the study of a defect (r²SCAN, against HSE06's band edges) gives Zr on V's site in zircon-type ScVO4 (space group I41/amd) a defect's formation energy in mid-gap, under the growth that favours it of 3.00 eV.
r2SCAN gives orthorhombic La2CoO4 (space group Cmce) a largest atomic moment of 2.38 μB, a magnetisation of 0.00 T and a lead of parallel spins over the best other order of -101 meV per magnetic atom. When La2CoO4 (Cmce) is measured, the ordered moment is 2.9 μB (for Co).
r²SCAN0 gives Sc8RuSi7O28 (space group Cm) a theoretical band gap of 4.06 eV.
r2SCAN gives Sc2SbTe (space group R-3m) a volume of 25.6 Å³/atom.
r2SCAN gives a (30-1) slab of AlZr6N3 (space group P2_1/m) a surface energy of 1.66 J/m2.
r2SCAN predicts that a (010) slab of Nd2Ni2Rh (space group Cmce) has an adsorption energy of H by r2SCAN of -0.676 eV.
RPBE gives a (111) slab of Zr4Zn2O (space group Fd-3m) an adsorption energy of H by RPBE of -1.08 eV.
r²SCAN+rVV10 gives HfTaN2 (space group P4/mmm) a theoretical band gap of 0.00 eV.